First-principles data

Fe2CoNi in Fm-3m
functional: r2SCAN meta-GGA
V/N: 11.5 Å³ per atom

Fe₃Sb₂O₇Br in R3m
functional: r²SCAN+U+rVV10
calculated direct band gap: 1.92 eV

Ti₂HfO in Cmmm
functional: r2SCAN meta-GGA
V/N: 14.5 Å³ per atom

CrCoN₂ in P-4m2
functional: DFT (PBEsol)
V/N: 9.6 Å³ per atom

VLu₂O₅ in P2₁/m
functional: r²SCAN+U
largest atomic magnetic moment: 0.73 μB
saturation magnetisation μ_0M_s: 0.00 T
energetic preference for ferromagnetism over the lowest-lying alternative ordering: -8 meV per magnetic atom

GaBiO₃ in I4/m
functional: optB86b-vdW
V/N: 13.6 Å³ per atom

Sc₂SiSe₅ in P-1
functional: r²SCAN+rVV10
formation energy: -1.31 eV/atom

V3Cr5Ag2 in P4mm
functional: r2SCAN meta-GGA
formation energy: 0.11 eV/atom

Th2NiC2 in I4/mmm
functional: anisotropic Eliashberg theory in r²SCAN
Tc within anisotropic Migdal-Eliashberg theory at the r2SCAN level: 0.0 K

CoGaAl in Cmcm
functional: r2SCAN meta-GGA
calculated density: 5.76 g cm⁻³
signed distance to the hull of all other phases (positive above): 62 meV per atom
cohesive energy: 4.02 eV/atom
Fermi-level density of states: 0.32 per eV per atom

CdZnS2 in Pmn21
functional: HSE06 hybrid DFT
calculated electronic band gap: 2.51 eV

Pd₂CaBaO₅ in R3
functional: r2SCAN meta-GGA
calculated density: 5.70 g cm⁻³
signed distance to the hull of all other phases (positive above): 119 meV per atom
cohesive energy: 4.63 eV/atom
Fermi-level density of states: 0.28 per eV per atom

TaGaPtTe₅ in C2/m
functional: r²SCAN+rVV10
formation energy: -0.38 eV/atom

Co5Rh6Al5 in Pmma
functional: DFT (PBEsol)
remark: the magnetic order is undecided
net magnetization: 0.58 μB per atom

SrMnC₂O₆ in P2₁/m
functional: r²SCAN+U
formation energy: -2.16 eV/atom

PrZrCl7 in P-1
functional: r²SCAN+rVV10
remark: 4f levels left out
calculated direct band gap: 3.63 eV